First-principles data

Crystal, Symmetry, System, Theory, Remark, Result
3R-niobium disulfide, -, "isolated sheet, 1 monolayer", optB88-vdW, -, density of states within about 0.2 eV of the Fermi energy 0.882 states/eV per atom
TiSSe, P3m1, "sheet, 1 layer", PBE+D3(BJ), -, density of states within about 0.2 eV of the Fermi energy 0.262 states/eV per atom
chromium tantalate, Cmmm, "(010)-oriented surface, 9.8 Å slab", GGA-PBE, -, density of states within about 0.2 eV of the Fermi energy 0.135 states/eV per atom; DOS spin polarization near EF 99.99 %; largest atomic spin magnetic moment 3.027 μ_B
InBNAs, R3m, "(112̄0)-oriented surface, 5.2 Å slab", GGA-PBEsol, -, density of states within about 0.2 eV of the Fermi energy 0.126 states/eV per atom
hcp rhenium, P6₃/mmc, "(112̄0)-oriented surface, 4.1 Å slab", r2SCAN meta-GGA, -, density of states within about 0.2 eV of the Fermi energy 1.044 states/eV per atom
CoFe, Cmmm, "(100) surface, 6.9 Å film", GGA-PBE, -, density of states within about 0.2 eV of the Fermi energy 1.040 states/eV per atom; DOS spin polarization near EF -76.60 %; largest atomic spin magnetic moment 2.858 μ_B
Zn2Al5, C2/m, "(100) surface, 9.4 Å film", rSCAN, -, density of states within about 0.2 eV of the Fermi energy 0.402 states/eV per atom
CuO, P42/mmc, "(101) surface, 10.2 Å film", revPBE+D3(BJ), -, density of states within about 0.2 eV of the Fermi energy 0.584 states/eV per atom
hcp magnesium, -, -, LDA (VWN), -, density of states within about 0.2 eV of the Fermi energy 0.432 states/eV per atom
fcc copper, -, "(110)-oriented surface, 6.3 Å slab", AM05, doubtful, density of states within about 0.2 eV of the Fermi energy 0.348 states/eV per atom
SrIn₃, P6₃/mmc, "(0001)-oriented surface, 5.0 Å slab", PBE+D3(BJ), doubtful, density of states within about 0.2 eV of the Fermi energy 0.653 states/eV per atom
WCoP, Pnma, "(001)-oriented surface, 6.7 Å slab", GGA-PBEsol, -, density of states within about 0.2 eV of the Fermi energy 0.707 states/eV per atom
Ni₂FeMn, I4̄m2, "(100)-oriented surface, 5.3 Å slab", GGA-PBEsol, -, density of states within about 0.2 eV of the Fermi energy 1.052 states/eV per atom; DOS spin polarization near EF -46.23 %; largest atomic spin magnetic moment 3.931 μ_B
face-centered cubic platinum, -, -, DFT-LDA, -, density of states within about 0.2 eV of the Fermi energy 1.784 states/eV per atom; ⟨vF⟩ 4.327 10⁵ m/s
CoReP, Pnma, "(010)-oriented surface, 5.6 Å slab", PW91, -, density of states within about 0.2 eV of the Fermi energy 1.075 states/eV per atom
PtLi₂Sb, F4̄3m, "(110)-oriented surface, 4.5 Å slab", GGA-PBEsol, -, density of states within about 0.2 eV of the Fermi energy 0.410 states/eV per atom
Al₄ZnAg₂Pd, Amm2, "(010)-oriented surface, 5.9 Å slab", GGA-PBEsol, -, density of states within about 0.2 eV of the Fermi energy 0.293 states/eV per atom
HfTa2Si6, C222, "(001) surface, 13.3 Å film", r2SCAN meta-GGA, -, density of states within about 0.2 eV of the Fermi energy 0.449 states/eV per atom
LiAg2Cd, Fm-3m, "(110) surface, 11.7 Å film", revPBE+D3(BJ), doubtful, density of states within about 0.2 eV of the Fermi energy 0.340 states/eV per atom
InSb, Pmmn, "(010) surface, 6.0 Å film", GGA-PBE, doubtful, density of states within about 0.2 eV of the Fermi energy 0.395 states/eV per atom
PtFe₃, -, "film, in (111) orientation,, ~9 Å thick, outermost Fe replaced by Cu", GGA-PBEsol, doubtful, density of states within about 0.2 eV of the Fermi energy 0.958 states/eV per atom; DOS spin polarization near EF -56.68 %
Ti₄ZrN₅, Immm, "(001)-oriented surface, 22.7 Å slab", GGA-PBEsol, -, density of states within about 0.2 eV of the Fermi energy 0.433 states/eV per atom
Al₂NiPt, Pmn2₁, "(100)-oriented surface, 6.2 Å slab", r2SCAN meta-GGA, -, density of states within about 0.2 eV of the Fermi energy 0.361 states/eV per atom
Ti₃ZrN₄, C2/m, "(010)-oriented surface, 7.6 Å slab", GGA-PBE, -, density of states within about 0.2 eV of the Fermi energy 0.493 states/eV per atom